DFT results

| compound | space group | case | functional | remark | WF [eV] |
|---|---|---|---|---|---|
| Au6Cu5 | Immm | (001) surface, 5.9 Å film | DFT-PBEsol | doubtful | 5.08 |
| Hf₂CuSi₄ | No. 63 | (001) face, t_film = 7.3 Å | HISS | - | 4.32 |